Computed values

An In atom (bonded to 5 O; 3.21 Å from the defect) at interstitial H (charge -1; as a hydroxyl; nearest metals Zn at 2.3 Å, Zn at 2.4 Å, In at 2.8 Å, Zn at 3.0 Å and In at 3.0 Å) in amorphous In-Zn oxide (In:Zn = 1:2) was studied in r2SCAN (remark: such values missed their lab check, which had only other elements; a learned potential made the glass; it may ionize in a larger cell; metals trap two of the electrons, and in HSE06 such forms are almost never as stable as charge +1), where its ¹¹⁵In quadrupolar coupling constant C_Q equals 252 MHz and its η (EFG) equals 0.80.
Within r2SCAN on HSE06 geometries, a C$_\text{Al}$-V$_\text{Al}$ pair in α-Al$_{2}$O$_{3}$ (R$\bar{3}$c) (charge +1, spin 3/2, about C1 symmetry, nucleus: O with 3 Al at 1.87 to 1.94 Å, 9.38 Å from the atom with the most spin, mean of 2 alike) (remark: a state with opposed spins is lower; the ground state is unsure) is found to have an oxygen-17 quadrupole coupling constant (QCC) of -11.2 MHz and a ∫(ρ↑ − ρ↓) dV over the atom's Voronoi cell of 0.685 electrons.
Y_i in amorphous TiN (largest-void insertion with ionic relaxation, mean of the per-site values) was studied in RPBE on r2SCAN geometries (remark: not checked against measurements; a learned potential made the glass; an estimate, as the glass settled further at some sites), where its E$_{sol}$ (ref. bulk Y) equals -0.13 eV.
Al on Si's site next to C on Si's site in β-Si3N4 (P63/m) (in its lowest form at each charge) was studied in DD-r2SCAN (remark: the pair may not be bound; its two charges lie on unlike sites or axes; not checked against measurements), where its (−1/−2) level relative to the valence band maximum equals 5.12 eV, its rate of change with pressure of E$_{T}$ − E$_{V}$ for the (-1/-2) level equals 48 meV/GPa and its pressure coefficient of the energy separation from the (-1/-2) level up to the CBM equals -34 meV/GPa.
Within rev-vdW-DF2//r2SCAN+rVV10, the reaction I* + H* → HI(g) (recombinative desorption) at the two atoms of one dimer (Ge-I and Ge-H) on otherwise H-covered Ge(001)-2×1 (2.56 nm² cell) (remark: not checked against measurements) is found to have a ΔE to the non-interacting products (reaction energy) of 2.02 eV.
Within optB88-vdW//rev-vdW-DF2, the reaction Ni(Me-amd)* → Ni* + Me-amd* on Si-terminated NiSi2(111) precovered with 5.2 CH3 per nm² (1.15 nm² cell, Me-amd: N,N'-dimethylacetamidinate) (remark: the same calculation in rev-vdW-DF2 missed its lab check on clean surfaces' barriers; the barrier may be too high, as the path starts above the reactants' lowest state; the saddle has no imaginary mode on a rigid slab) is found to have an activation energy from the adsorbed reactant of 1.41 eV, a reverse reaction barrier with respect to separately adsorbed products of 1.17 eV and a ΔE$_{a}$,app (covered − clean), with gas-phase reference states of 0.55 eV.
single I atom on NiSi(111) (Ni/Si termination) with 2.6 preadsorbed PF$_{3}$ per nm² (lateral cell area: 1.16 nm²) was studied in rev-vdW-DF2 (remark: this method missed its lab check on clean surfaces), where its surface binding energy of the adsorbate, E$_{b}$ (negative if bound) equals -2.77 eV and its change in adsorption energy relative to the clean surface (positive = weaker binding) equals 0.03 eV.
defect complex of C_O and H near the interface of amorphous HfO$_{2}$ on amorphous InGaZn$_{4}$O$_{7}$ (depth in a-InGaZn$_{4}$O$_{7}$ = 3.7 Å, relative to interface 1) was studied in HISS (remark: one site in one model; includes a wider rearrangement of the stack; an unsure charge correction; not checked against measurements), where its binding energy of H relative to a free H atom (positive if bound), charge state +4 before and after binding equals 0.61 eV.
The band of the O-H stretch of OH bonded to Hf (one mode per cell) at the reacting site before the step O-H* + MoF6 → O-MoF5* + HF on hydroxylated m-HfO$_{2}$($\bar{1}$11) surface (OH coverage: 2.3 nm⁻² terminal, 2.3 nm⁻² bridging) (A$_{cell}$ = 1.3 nm²) was studied in r2SCAN+rVV10 (remark: other bonds also changed, which the equation doesn't show), where its d$_{avg}$ of the bonds involved in the stretching mode equals 0.961 Å and its Cartesian harmonic force constant k coupling the two atoms along their bond equals 49.7 eV/Å².
Within harmonic transition-state theory on r2SCAN+rVV10//rev-vdW-DF2, the reaction ScCp3* + H* → ScCp2* + CpH* on Sc/Si-terminated ScSi(010) (axes c < a < b) (remark: the same calculation in rev-vdW-DF2 missed its lab check on barriers; an adsorbate's ring lies on the surface, and has nearly left its metal; the barrier may be far too high, as the path may not begin at the reactant's lowest pose; only an estimate, as no saddle converged) is found to have a 200 °C forward rate constant per site at unit coverages, log10(k/s⁻¹) of 3.3, a 300 °C forward rate constant per site at unit coverages, log10(k/s⁻¹) of 5.1 and a 400 °C forward rate constant per site at unit coverages, log10(k/s⁻¹) of 6.4.
H-covered Mo(100) at a coverage of 5.1 H atoms/nm², starting from the clean surface (A = 0.79 nm² per surface cell) was studied in r2SCAN+rVV10 (remark: a rebuilt layer, which a real surface needn't reach; from a provisional projection; r2SCAN+rVV10's magnetism here may be an artefact), where its mean ICOHP per H–Mo bond, added H with 2 Mo neighbours equals -2.14 eV and its ⟨ICOBI⟩(H–Mo), added H, CN_Mo = 2 equals 0.34.
Within ωB97M-V/C-PCM//B3LYP-D4, the aqueous cleavage of the Ge-O bond of Ge(GeH3)3-OH (a cluster model of germanium) by HF2⁻ (3 further explicit waters, etchant at 1 mol/L, an alternative to the lowest path found, associative path) (remark: this method missed its lab check; rough, as a constrained structure stands in for a saddle) is found to have an effective activation Gibbs energy at 25 °C (maximum rise above the lowest preceding minimum, reactants included) of 61.0 kJ mol⁻¹.
Within HSE06-D3(BJ)//r2SCAN+rVV10, the etch step (*Ge)2(*SiCl)GeCl → the surface without it + GeCl2(g) (GeCl2 leaving, with its neighbour's Cl; once the site has reacted with 1 Cl2) on bare (100) surface of Si$_{0.5}$Ge$_{0.5}$, p(2×2) reconstructed with tilted dimers (1.22 nm² slab model) (remark: r2SCAN+rVV10 missed its lab check on barriers; for the first to leave a perfect terrace; one random arrangement of the alloy; the products lie above the transition state; the saddle covers only part of the step; the saddle may be that of another motion) is found to have an E$_{act}$ of 2.81 eV and a maximum energy increase from any state to any later state along the reaction path, counting desorption of 5.08 eV.
Within r2SCAN, one impact of a neutral 25 eV Ne atom on bare α-SiO$_{2}$ (quartz) (0001), siloxane-closed (incident along the normal, aimed at a point 0.1 Å from the highest Si atom, on a line that passes 1.57 Å from O at the top and 1.51 Å from O 0.1 Å below the top, slab at 0 K, at the moment of the greatest force on the projectile) (remark: not checked against measurements; one trajectory, not a mean) is found to have a potential energy V (zero for the slab at rest with the projectile far away) of 18.28 eV.
Within r2SCAN ΔSCF on r2SCAN+rVV10 geometries, a Br atom (bonded to 2 La of the surface; accepting an H bond from O) of reacted HBr (split into Br (on La) and H (on O)) on bare hexagonal La2O3(0001) (coverage 0.83 per nm²) (remark: its lab check passed, but had no case like this; other products may be lower; a little less sure, as it converged slowly) is found to have a Br 3d5/2 core-level binding energy (CLBE, from the surface's pre-adsorption vacuum level, aligned to one measured peak) of 72.87 eV.
A Zn atom (bonded to 5 O; 3.57 Å from the defect) at interstitial H (charge -1; as H on metal; nearest metals Zn at 1.8 Å, Zn at 1.8 Å, Zn at 2.5 Å, Zn at 2.7 Å and In at 3.0 Å) in amorphous In-Ga-Zn oxide (In:Ga:Zn = 1:1:2) was studied in r2SCAN (remark: not checked against measurements; a learned potential made the glass; usually not the lowest form at this charge; without the cell's charged background, about 0.2 eV higher per unit of positive charge; with the core hole its sign may differ), where its initial-state chemical shift of the Zn 1s binding energy from its mean in the defect-free film equals -0.10 eV and its initial-state contribution to the Zn 1s binding energy shift, referenced to the same atom with no defect present equals -0.10 eV.
Within LAK on r2SCAN geometries, an In atom (bonded to 6 O; 3.74 Å from the defect) at interstitial H (charge -1; as H on metal; nearest metals In at 1.8 Å, Ga at 2.1 Å, In at 2.7 Å, In at 2.9 Å and In at 3.3 Å) in amorphous oxide of In and Ga in the atomic ratio 3:1 (remark: such values missed their lab check, which had only other elements; a learned potential made the glass; usually not the lowest form at this charge; the sign means little, as η is near 1) is found to have a ¹¹⁵In quadrupolar coupling constant C_Q of 113 MHz.
Within r2SCAN+rVV10 on r2SCAN geometries, an isolated Mo atom dissolved in compacted a-SiO$_{2}$ (mean over the most stable site of each cell) (remark: not checked against measurements; the glass is a bond-switching model) is found to have a (+3/+2) level relative to the valence band maximum of 1.30 eV, a (+2/+1) level relative to the valence band maximum of 2.70 eV and a (+1/0) level relative to the valence band maximum of 3.61 eV.
Within r2SCAN, a Zn atom (bonded to 5 O; to 4 O without the defect; 3.95 Å from the defect) at an O vacancy (charge 0; the missing O was bonded to 2 Ga and 2 Zn; nearest metals Ga at 1.6 Å, Ga at 1.8 Å, Zn at 2.5 Å, Zn at 2.6 Å and Zn at 2.8 Å) in amorphous oxide of Ga and Zn in the atomic ratio 2:1 (remark: not checked against measurements; a learned potential made the glass; with the core hole its sign may differ) is found to have an initial-state chemical shift of the Zn 1s binding energy from its mean in the defect-free film of -0.88 eV and an initial-state contribution to the Zn 1s binding energy shift, referenced to the same atom with no defect present of -0.41 eV.
Within r2SCAN, an O atom (bonded to 2 In and 1 Zn; 1.81 Å from the defect) at interstitial H (charge +1; as a hydroxyl; nearest metals In at 2.6 Å, In at 2.7 Å, In at 2.8 Å, Zn at 3.0 Å and In at 3.1 Å) in amorphous oxide of In and Zn in the atomic ratio 1:1 (remark: not checked against measurements; a learned potential made the glass; without the cell's charged background, about 0.2 eV higher per unit of positive charge; with the core hole its sign may differ) is found to have an initial-state chemical shift of the O 1s binding energy from its mean in the defect-free film of -0.04 eV and an initial-state contribution to the O 1s binding energy shift, referenced to the same atom with no defect present of 0.31 eV.
Within rev-vdW-DF2, Cp adsorbed on Al/Cu-terminated η2-CuAl(001) (axes b < c < a) is found to have a net adsorbate charge (Bader partitioning of the electron density) of -0.71 e, a Δφ on adsorption at 1.23 nm² per adsorbate of -0.19 eV and a highest harmonic wavenumber of the adsorbate of 3133 cm-1.
a parallel-oriented bilayer of SnS$_{2}$ undergoing interlayer sliding from AbC AbC to AbC BcA order (stacking notation starts at the bottom, capitals mark anions) was studied in rev-vdW-DF2 (remark: not checked against measurements; this method probably binds layers somewhat too strongly), where its layer–layer binding energy E$_{b}$ in the AbC AbC stacking equals 17.22 meV/Å^2, its energy barrier for sliding out of AbC AbC stacking equals 26.06 meV per unit cell, its areal energy barrier to sliding, leaving the AbC AbC stacking configuration equals 2.227 meV/Å^2 and its interlayer sliding barrier out of the AbC BcA stacking equals 9.99 meV per unit cell.
Within r2SCAN+rVV10, HfO$_{2}$:Y (Pca2₁, 6.25% cation-site substitution, 1.56% of O sites vacant for charge balance) (film orientation (111), 0% biaxial strain, single quasi-random Hf$_{30}$Y$_{2}$O$_{63}$ supercell, lowest unconstrained path located for switching 32 formula units) (remark: not checked against measurements) is found to have a ferroelectric switching energy barrier of 51.9 meV per formula unit.
Within r2SCAN+rVV10//rev-vdW-DF2, the reaction Pt(CH3)2(CO)2* → Pt(CH2)(CH3)(CO)2* + H* on Si-terminated PtSi(011) (axes b < a < c) precovered with 2.5 H per nm² (1.58 nm² cell) (remark: the same calculation in rev-vdW-DF2 missed its lab check on clean surfaces' barriers; it may split as it lands) is found to have an activation energy from the adsorbed reactant of 1.32 eV.
Within r2SCAN, Al_Zr near the a-ZrO$_{2}$/a-Al$_{2}$O$_{3}$ interface (d = 1.3 Å from interface 1 into a-ZrO$_{2}$, local coordination 7 × O) (remark: one site in one model; a metastable level in HSE06; involves a charge at which the stack's own anions bond to each other; not converged with the cell's size; the same calculation in HSE06 missed its lab check) is found to have a thermodynamic charge-state transition energy (+1/0) measured from the valence band top of amorphous ZrO$_{2}$ of 1.46 eV.
Within r2SCAN+rVV10//rev-vdW-DF2, the SiH$_{2}$Cl adsorbate on a tetragonal WSi$_{2}$(112) slab with Si termination and a pre-existing F adlayer of 16.9 atoms nm⁻² (lateral cell area: 1.24 nm²) (remark: the same calculation in rev-vdW-DF2 missed its lab check on clean surfaces; the surface itself rearranges; the layer rearranges into a lower form than its reference; the layer has a lower arrangement that the search missed; may include a further rebuilding of the surface) is found to have a formation energy taking SiH$_{4}$(g), HCl(g) and H$_{2}$(g) as reference states of -0.54 eV and a change in adsorption energy relative to the clean surface (positive = weaker binding) of 1.26 eV.
the uncharged aqueous species [Cu(C$_{2}$H$_{3}$O$_{3}$)(H$_{2}$O)] (distorted T-shaped, singlet, ligand bound by 1 alcohol OH and 1 carboxyl O, protonated at coordinated alcohol O; ligand, in any protonation state: glycolate) was studied in ωB97M-V/SMD//B3LYP-D4 with no outer waters, where its highest occupied orbital eigenvalue ε$_{H}$ equals -8.807 eV, its lowest unoccupied molecular orbital (LUMO) energy (state may be diffuse) equals 0.570 eV, its solvation free energy (continuum model) equals -137.5 kJ mol⁻¹ and its dipole moment equals 14.37 D.
the first transition state in the aqueous cleavage of the Si-H bond of Si(SiH3)3-H (a cluster model of silicon) by HF2⁻ (6 further explicit waters, etchant at 1 mol/L, associative path; at this point: Si-F forms) was studied in B3LYP-D4/C-PCM, where its Si–H(leaving group) distance equals 1.488 Å, its magnitude of the imaginary vibrational frequency equals 84 cm-1, its Si-F distance (forming bond) equals 2.115 Å and its angle of the bond being formed to the leaving-group bond equals 82 degrees.
the rupture of the Si–N bond of Si(NH$_{2}$)(OH)$_{2}$-NHSiH$_{3}$ (a molecular model of silicon nitride) by the HF$_{2}$⁻ anion together with the NH$_{4}$⁺ cation in water (extra explicit H2O: 3, etchant: 1 mol/L, preassociated, mechanism: associative) was studied in ωB97M-V/C-PCM//B3LYP-D4 (remark: this method missed its lab check; the change with temperature is unreliable; probably overstates the barrier, as another protonated group would leave first; ωB97M-V's Si-N barriers are far below those from measured etch rates), where its log10(k$_{Eyring}$/s⁻¹) per bond at 80 °C with 1 mol/L pre-associated etchant equals 4.1.
Within r2SCAN + T-matrix and Boltzmann transport, Na$_\text{In}$ in rhombohedral GaInZnO$_{4}$ (R3m) (ordered supercell, charge state 0, isotropic average) (remark: this method missed its lab check; the real, disordered material conducts heat much less well) is found to have a 300 K lattice thermal conductivity at a defect density of 1E17 cm-3 of 24.0 W/mK, a κ$_{lat}$(300 K) at a defect concentration of 1×10¹⁸ cm⁻³ of 23.8 W/mK, a κ$_{ph}$ (T = 300 K, n$_{def}$ = 1 × 10¹⁹ cm⁻³) of 22.4 W/mK, a k$_{ph}$ (300 K, defect conc. 1e20 cm⁻³) of 16.0 W/mK and a lattice thermal conductivity at 300 K for a defect concentration of 1 × 10²¹ cm⁻³ of 7.34 W/mK.
the product complex of the gas-phase oxygen transfer Ir(CH2CHCH2)(CO)2 + N2O → IrO(CH2CHCH2)(CO)2 + N2 (singlet spin state) was studied in PBE0-D3(BJ)//ωB97X-D3(BJ) (remark: not checked against measurements; spin-contaminated), where its enthalpy relative to the separated reactants at 298 K equals 92.8 kJ mol⁻¹.
Within r2SCAN-D4/SMD//B3LYP-D4, the aqueous oxidation of the Si-C bond of Si(OSiH3)(OH)2-CH3 (a cluster model of a low-k organosilicate) by H2O2 (3 further explicit waters, etchant at 1 mol/L, multistep oxidation) (remark: this method missed its lab check) is found to have a relative Gibbs energy of the pre-reactive complex (25 °C, separated reactants as zero) of 13.3 kJ mol⁻¹, a G$_{rel}$ of the intermediate (adduct, 25 °C, separated reactants as reference) of 82.7 kJ mol⁻¹, a Gibbs energy of the second transition state relative to the separated reactants (C-O forms, Si-C breaks and O-O breaks, 25 °C) of 113.6 kJ/mol and a ΔG of the product complex vs. separated reactants (25 °C) of -321.5 kJ mol⁻¹.